GaInSSe, isolated sheet, under an in-plane biaxial strain of +1% by DFT-r2SCAN (remark: doubtful) → electron affinity 4.48 eV